First-principles data

With DFT (r2SCAN), we obtain for ScMgZr6 [Amm2] an unscreened free-electron (Drude) plasma energy of 2.20 eV, a lowest bare plasma energy over all polarisations of 2.00 eV, a lowest plasmon excitation energy of 14.49 eV, a localised surface plasmon Q factor (−ε1/ε2) for 633 nm light of 0.03, a solar-weighted absorptance of an optically thick sample of 38 % and a luminous transmittance T_lum for a 10 nm thin film of 19 %.
Calculations on ZrFeZn4 [F-43m] with DFT (r2SCAN) yield an unscreened free-electron (Drude) plasma energy of 1.69 eV, a lowest plasmon excitation energy of 14.59 eV, a localised surface plasmon Q factor (−ε1/ε2) for 633 nm light of 0.03, a solar-weighted absorptance of an optically thick sample of 40 %, a luminous transmittance T_lum for a 10 nm thin film of 21 % and an avg. Im ε_inter for λ from 800 to 2500 nm of 54.
With DFT (r2SCAN), we obtain for Pt5Zn [Cmmm] an unscreened free-electron (Drude) plasma energy of 4.92 eV, a lowest bare plasma energy over all polarisations of 4.05 eV, a localised surface plasmon Q factor (−ε1/ε2) for 633 nm light of 0.63, a solar-weighted absorptance of an optically thick sample of 27 %, a luminous transmittance T_lum for a 10 nm thin film of 16 % and a hyperbolic spectral bandwidth Δ(ħω) of 0.00 eV.
With DFT (r2SCAN), we obtain for YPd2Al5 [Immm, orthorhombic] an unscreened free-electron (Drude) plasma energy of 5.22 eV, a lowest bare plasma energy over all polarisations of 4.89 eV, a lowest plasmon excitation energy of 15.13 eV, a solar-weighted absorptance of an optically thick sample of 39 %, a luminous transmittance T_lum for a 10 nm thin film of 16 % and a hyperbolic spectral bandwidth Δ(ħω) of 0.00 eV.
With DFT (r2SCAN), we obtain for LaMgZn [P-6m2] an unscreened free-electron (Drude) plasma energy of 4.01 eV, a lowest bare plasma energy over all polarisations of 3.39 eV, a lowest plasmon excitation energy of 11.75 eV, a localised surface plasmon Q factor (−ε1/ε2) for 633 nm light of 0.61, a solar-weighted absorptance of an optically thick sample of 34 % and a luminous transmittance T_lum for a 10 nm thin film of 28 %.
Calculations on Zn2InGa [Cmcm, orthorhombic] with DFT (r2SCAN) yield an unscreened free-electron (Drude) plasma energy of 8.87 eV, a lowest bare plasma energy over all polarisations of 7.64 eV, a lowest plasmon excitation energy of 12.08 eV, a localised surface plasmon Q factor (−ε1/ε2) for 633 nm light of 1.4, a solar-weighted absorptance of an optically thick sample of 14 % and a luminous transmittance T_lum for a 10 nm thin film of 10 %.
With DFT (r2SCAN), we obtain for RhPdZnIn [Pmmm, orthorhombic] an unscreened free-electron (Drude) plasma energy of 4.92 eV, a lowest bare plasma energy over all polarisations of 4.38 eV, a lowest plasmon excitation energy of 11.56 eV, a localised surface plasmon Q factor (−ε1/ε2) for 633 nm light of 0.22, a solar-weighted absorptance of an optically thick sample of 41 % and a luminous transmittance T_lum for a 10 nm thin film of 30 %.
Calculations on TaNb3Ru2 [Cmmm, orthorhombic] with DFT (r2SCAN) yield an unscreened free-electron (Drude) plasma energy of 4.41 eV, a lowest bare plasma energy over all polarisations of 4.05 eV, a lowest plasmon excitation energy of 14.20 eV, a localised surface plasmon Q factor (−ε1/ε2) for 633 nm light of 0.11, a solar-weighted absorptance of an optically thick sample of 34 % and a luminous transmittance T_lum for a 10 nm thin film of 11 %.